r²SCANh predicts that CrRuP [Pnma, #62] has a calculated band gap of 0.4 eV.
MACE-MPA-0 (machine-learned potential) gives Cr2GeN [P6_3/mmc, #194] a volume of 11 Å³/atom.
MS-PBEl gives Hf2CoAl4 [Cm, #8] (on the lattice of Ti2CoAl4) a density of states within about 0.2 eV of the Fermi level of 0.620 states/eV per atom.
DD-r²SCANH predicts that C2I4O2Pt2 [C2/c, #15] (at 4 GPa) has a calculated smallest direct gap of 2.472 eV.
DFT-PBEsol predicts that Sc2FeIn [P4/mmm, #123] has a lattice constant a of 3.155 Å, a density of 5.980 g/cm³ and a mean distance to the nearest neighbour of 2.780 Å.
DFT-HSE06 predicts that K4Ag3AuZr2S8 [C2, #5] (+1.6% uniaxial strain along [001]) (remark: doubtful) has a hole mass (harmonic mean over directions) of 0.746 m_e.
r²SCAN+D4 gives β-GaS [P63/mmc] a calculated smallest direct gap of 2.269 eV. In the lab, it shows a smallest direct gap of 2.83 eV (single crystal, 298 K, peak position, possibly excitonic, reflection peak).
DFT-HSE06 predicts that USb2 [P4/nmm, #129] (remark: not the ground state; doubtful: differences from other cells or methods may come from unequal k-meshes, smearings or other settings) has a spin polarisation near the Fermi level of 11.74 %.